Computed values

Task: estimate the r2SCAN+D3(BJ)-ATM result for a Cl atom occupying a Br lattice site (ClBr) in ZrSe2Br2 [No. 12] (substitution level 1/12).
Answer: calculated largest gap near EF 1.490 eV and calculated energy gap between occupied and unoccupied states 1.490 eV

Task: estimate the HISS result for HfMoO4 [No. 141].
Answer: calculated bandgap 4.2 eV